Task: estimate the HSE06 result for LuZn2In [#225].
Answer: minimum optical phonon frequency ω_min at the Γ point (imaginary modes negative) 107.0 cm^-1

Q: What does MS-PBEl give for ordered AlP0.25As0.75 [#160] (ε_biax = +1% in the (0001) plane)?
A: The theoretical smallest direct gap is 2.428 eV.

Q: What does r²SCAN give for B2 NiMn [#221] (uniaxial [110] strain of +1.6%, laterally clamped)?
A: The nearest-neighbor distance averaged over all atoms is 2.531 Å, the minimum first-shell coordination distance d_min of Ni is 2.531 Å and the longest Ni–X distance (X = first-shell neighbor) is 2.558 Å.

Task: estimate the LDA result for CsZn4BiAs2 [#123] (at p = 2 GPa).
Answer: D(E) averaged from about 0.2 eV below to about 0.2 eV above E_F 0.137 states/eV per atom